Calculated properties

With r2SCAN+rVV10, we obtain for monoclinic CsTeO2F (P21/c, #14) a net magnetic moment of 0.00 μB per atom.